Calculated properties

Q: What does SevenNet-0+D3(BJ) (machine-learned potential) give for rhombohedral scandium gallium aluminum oxide Sc$_{2}$GaAlO$_{6}$ (R3)?
A: The bulk modulus is 186 GPa.

Task: estimate the MEAM (force field) result for monoclinic Co$_{3}$Fe intermetallic (C2/m) ((001) biaxial strain, ε = +1.2%).
Answer: volume 11.4 Å³/atom

Q: What does r²SCAN+D3(BJ) give for trigonal cadmium zinc chloride Cd$_{2}$ZnCl$_{6}$ (P-3m1) (+1.5% uniaxial strain parallel to [11-20])?
A: The electron effective mass is 0.38 m_e.

Q: What does revTPSS give for orthorhombic zinc manganese telluride ZnMnTe$_{2}$ (Pmmm) ((010) biaxial strain, ε = +1.5%)?
A: The magnetic moment is 0.00 μB/atom.

Q: What does r²SCAN give for rhombohedral BFO (R3c) (biaxially strained by +2% in the (10-10) plane, cell otherwise fixed)?
A: The density of states within about 0.2 eV of the Fermi level is 0.323 states/eV per atom, the spin polarisation near the Fermi level is -34.34 % and the largest spin moment on one atom is 3.673 μB.
In experiments on unstrained BiFeO3 (perovskite, R3c), the ordered moment is 3.7 μB (for Fe, neutron diffraction).

Q: What does GGA-PBEsol give for stannite Cu$_{2}$HgGeS$_{4}$ (I-42m) (same cell size and shape as Cu$_{2}$HgSnS$_{4}$)?
A: The mean distance to the nearest neighbour is 2.349 Å and the mean distance from the Ge site to its 4 nearest neighbours is 2.306 Å.

Q: What does PET-OMat-S (machine-learned potential) give for orthorhombic rubidium vanadium iron oxide RbVFeO$_{6}$ (Imma)?
A: The bulk modulus is 84 GPa.

Q: What does HSE06@PBE give for monoclinic molybdenum dioxydibromide (Cc)?
A: The calculated smallest direct gap is 2.317 eV.